Computed values

Q: What does r2SCAN+rVV10, against HSE06's band edges give for Na_Cd in ordered Mg0.2Cd0.8S (I-4, #82)?
A: The defect's acceptor level, above the valence-band top is 0.55 eV and the defect's deepest level, from the nearer band edge is 0.55 eV.